Simulation summary

According to HSE06, Ta on Hf's site next to interstitial N in monoclinic HfO2 (space group P21/c) (in its lowest form at each charge) (remark: the pair may not be bound; not checked against measurements) has a minimum principal component of the elastic dipole tensor, charge state +2, Fermi level at the valence band maximum (positive for expansion) of -7.9 eV, an intermediate principal value of the force dipole tensor (elastic dipole, positive for dilation of the crystal) in the +2 charge state, EF at the valence band top of 3.0 eV and a maximum eigenvalue of the elastic dipole tensor Pij for q = +2 and EF = E_VBM (positive = expansive) of 5.1 eV.

According to r2SCAN, the C_Si-Ti_Si complex in 4H-silicon carbide (space group P6_3mc, hexagonal) (in its lowest form at each charge) (remark: not checked against measurements) has a P_min (q = 0), lowest principal value of the elastic dipole tensor Pij (P > 0 for expansion) of -10.7 eV, an intermediate principal elastic dipole component, charge 0 (sign convention: positive = expansive) of -7.1 eV and a largest eigenvalue of the defect force-dipole tensor at charge 0 (positive when the defect expands the lattice) of -2.1 eV.